At the LAK with a full core hole on r2SCAN geometries level, an O atom (neighbours Ga at 1.90 Å (which has 4 O), Zn at 2.04 Å (5 O), Zn at 2.12 Å (5 O), In at 2.17 Å (6 O)) in amorphous InGaZnO4 (a-InGaZnO4) (quenched structure 5, no defects, broadening of 1 eV, energy axis shifted so the ZnO peak matches experiment) (remark: such values missed their lab check; a learned potential made the glass) shows an O K-edge absorption threshold (taken at a cross-section of 0.25 Mb) of 532.21 eV, an O K-edge XAS centroid (528–548 eV) of 538.45 eV, a photon energy of the 1st of 3 absorption maxima at the oxygen K edge of 534.4 eV, an E_peak (O K-edge XAS, 2nd of 3 peaks) of 537.5 eV and an E_peak (O K-edge absorption, peak 3 of 3) of 540.9 eV.